{"formula": "TMS-functionalized SiO2(101) (α-cristobalite, 2.4 OTMS and 2.4 OH per nm²)", "case": "band of the antisymmetric Si-C stretch of CH3 bonded to Si (mixed with the rock of CH3 bonded to Si; 3 modes per cell), 1.6 nm² cell", "xc": "DFT (PBEsol)", "remark": "not checked against measurements; one of several forms of this termination; less sure, as it couples to atoms that were held", "integrated IR absorption intensity per cell, polarised along the surface normal [km/mol]": 0.8}
{"formula": "Si(110) covered with hydrogen except at the reacting site", "case": "band of the bend of SiH bonded to Ge and two Si (2 modes per cell) beside the reacting site before the step AsH3(g) → AsH2* + H* (at two bonded surface atoms (bare Ge and bare Ge)), 1.3 nm² cell", "xc": "rev-vdW-DF2", "remark": "not checked against measurements", "integrated IR absorption intensity per cell, polarised along the surface normal [km/mol]": 2.0}
{"formula": "amorphous InGaZnO4 surface carrying 6.9 × 10¹⁴ OH/cm²", "case": "band of the twist of SiH2 bonded to two O (mixed with the bend of OH bonded to two Zn; one mode per cell) at the reacting site after the step O-H* + O-SiH3* → (O)2SiH2* + H2 (earlier: SiH3(NiPr2) binds at O-H and loses NiPr2 as HNiPr2), 1.2 nm² cell", "xc": "r2SCAN+rVV10", "remark": "not checked against measurements; one small patch, and a learned potential made the glass; the product may have lower forms", "integrated IR absorption intensity per cell, polarised along the surface normal [km/mol]": 1.3}
{"formula": "β-Si3N4(0001) with surface densities of 6.0 nm⁻² for NH2 and 6.0 nm⁻² for NH", "case": "band of the Hf-N stretch of N bonded to two C and Hf (mixed with the rock of CH3 bonded to N; one mode per cell) at the reacting site after the step N-H* + Hf(NMe2)4 → N-Hf(NMe2)3* + HNMe2, 1.5 nm² cell", "xc": "DFT (PBEsol)", "remark": "not checked against measurements; the product may have lower forms; less sure, as it couples to atoms that were held", "integrated IR absorption intensity per cell, polarised along the surface normal [km/mol]": 9.4}